Computed values

According to LDA on r2SCAN+rVV10 geometries, a shorted capacitor of wurtzite Al0.67Sc0.33N (0001) on Pt(111) and under Zr-ended ZrN(111) (8 cation planes thick, ordered alloy with zigzag chains of the rarer cation, fcc Pt and rock-salt ZrN strained to fit the film, abrupt single-domain model, at the top electrode) (remark: the same calculation in r2SCAN+rVV10 missed its lab check; a band edge may be pinned at the Fermi level; includes any change in the interface's bonding) has a Φn(P away from electrode) − Φn(P toward electrode) of 0.56 eV. At the r2SCAN level, an aluminum-on-germanium substitution neighboring a hydrogen interstitial defect in alpha-quartz germania in P3_121, #152 (charge 0, C1 symmetry, local vibrational mode: the 6th highest of 6, in a phonon gap) (remark: may lie within the host's longitudinal optical band) shows a kinetic energy distribution (KED) fraction for the Al atom in the defect of 0.14, a fractional contribution to the mode's kinetic energy from the larger contributor of 2 oxygen atoms 1.72 Å from the defect's aluminum of 0.13, a mode kinetic energy fraction on O at 1.72 Å from the defect Al atom (lower value of 2 such neighbors) of 0.13, a squared amplitude of the normalised mass-weighted eigenvector on a nearby Ge atom (highest value among 3 such atoms) of 0.09, a fraction of the mode's kinetic energy on a nearby Ge atom (2nd largest contribution among 3 such atoms) of 0.06 and a mode kinetic energy fraction on the 3rd-largest contributor of 3 nearby Ge atoms of 0.03. At the PBEsol on HSE06 geometries level, Nb on Hf's site next to Sr on Hf's site in monoclinic HfO2 in P21/c (charge -2, spin 1/2, about C1 symmetry, nucleus: Hf with 7 O at 2.05 to 2.24 Å, 3.39 Å from the atom with the most spin) (remark: hardly checked against measurements for such a metal; the isotropic part lacks core polarization) shows a Hf-177 isotropic HFCC of 19.8 MHz and a ¹⁷⁷Hf anisotropic hyperfine parameter b (A∥ = a + 2b) of 0.38 MHz. According to r2SCAN+rVV10, a wurtzite Al0.67Sc0.33N(0001) film sandwiched between two Pt(111) electrodes under short-circuit boundary conditions (8 cation planes thick, ordered alloy with zigzag chains of the rarer cation, fcc Pt strained to fit the film, abrupt single-domain model, polarized from bottom to top, with one added H atom in the layer of cation plane 6 from the bottom, one per 55 Å², neutral cell) (remark: not checked against measurements) has an incorporation energy of the added H relative to H2 at 0 K, uncorrected of 0.40 eV, a defect-induced Bader electron gain of the bottom electrode's own atoms of 0.10, a defect-induced change in total Bader electron population of the top electrode's host atoms of 0.28 and a Bader charge of the added H of 0.35 e. At the RPBE level, a titanium interstitial defect neighboring a nickel-site vacancy in Al3Ni2 in P-3m1, #164 (in a hole beside the vacant site) (remark: not checked against measurements) shows an E_f − E_f(Ti_Ni) of -0.83 eV, a relative formation energy of Ti (most stable site = 0) under extreme Ni-rich conditions, at which a native defect forms at no energy cost of 1.32 eV, a relative formation energy of Ti (most stable site = 0) under extreme Al-rich conditions, at which a native defect forms at no energy cost of 0.43 eV and a formation energy above that of the most favorable Ti site, for chemical potentials at the middle of their allowed range of 0.87 eV. According to r2SCAN+rVV10//rev-vdW-DF2, SiCl4 on Ni/Si-terminated NiSi(111) with 2.6 preadsorbed PF3 per nm² (lateral cell area: 1.16 nm²) (remark: the same calculation in rev-vdW-DF2 missed its lab check on clean surfaces) has an adsorbate binding energy (negative = attractive) of -0.44 eV and a change in E_ads with respect to the pristine surface (positive = less strongly bound) of 0.00 eV. According to r2SCAN, Mg on Zr's site next to Y on Zr's site in monoclinic ZrO2 in P21/c (in its lowest form at each charge) (remark: the pair may not be bound; its two charges lie on unlike sites or axes; not checked against measurements) has a (−/3−) transition level above the valence band of 0.79 eV, a pressure derivative of the (-1/-3) level position above the valence-band maximum of 7 meV/GPa and a pressure coefficient of the energy separation from the (-1/-3) level up to the CBM of -7 meV/GPa. At the LDA level, Al-doped tetragonal (P42/nmc) HfO2 with Al on 12.5% of cation sites and compensating vacancies on 3.12% of O sites (in-plane cell vectors of the polar phase's (111) plane scaled by 0% biaxial strain, own orientation of lowest energy, one special quasi-random Hf28Al4O62 cell) (remark: the same calculation in r2SCAN+rVV10 missed its lab check; a more distorted form of the stress-free polar phase is lower; the tetragonal cell is distorted, and is tetragonal only on average) shows a film energy relative to the polar orthorhombic phase (Pca2_1) film of -53.8 meV per formula unit. At the HSE06 on r2SCAN geometries level, an In atom (bonded to 4 O; to 5 O without the defect; 2.51 Å from the defect) at an O vacancy (charge +2; the missing O was bonded to 4 In; nearest metals In at 1.7 Å, In at 2.5 Å, In at 2.7 Å, In at 2.7 Å and Zn at 3.5 Å) in amorphous InZnO_x (In/Zn = 1/1) (remark: such values missed their lab check, which had only other elements; a learned potential made the glass; the structure isn't a minimum in HSE06; the sign means little, as η is near 1) shows a C_Q(¹¹⁵In) of -171 MHz. At the r2SCAN level, an O atom (bonded to 1 In and 2 Ga; 3.97 Å from the defect) at interstitial H (charge -1; as H on metal; nearest metals In at 1.8 Å, In at 2.0 Å, Zn at 2.4 Å, Zn at 2.7 Å and In at 3.2 Å) in amorphous In-Ga-Zn oxide (In:Ga:Zn = 2:1:2) (remark: not checked against measurements; a learned potential made the glass; usually not the lowest form at this charge; without the cell's charged background, about 0.2 eV higher per unit of positive charge; with the core hole its sign may differ) shows an initial-state O 1s core-level binding energy shift relative to the O average in the defect-free film of -0.03 eV and an O 1s binding energy shift in the initial-state approximation, relative to the same atom without the defect of -0.11 eV. At the rev-vdW-DF2 level, one adsorbed Cr atom on the bare (100) surface of MgO (remark: the same calculation in r2SCAN+rVV10 missed its lab check on barriers) shows a hopping barrier along the easiest diffusion direction of 0.203 eV. At the rev-vdW-DF2 on r2SCAN+rVV10 geometries level, the reaction Ga-O + CH3OH → Ga-OCH3 + H-O of one molecule with one Ga-O bond in glassy InGaZnO4 (minimum from a search over such bonds) (remark: barely checked against measurements; a learned potential made the glass; probably about 0.2 eV too low, to judge by coupled cluster on molecules; the search is unsure in glasses with a metal; the molecule may have easier ways to react) shows a TS energy (relative to the isolated molecule and bare glass) of 0.93 eV.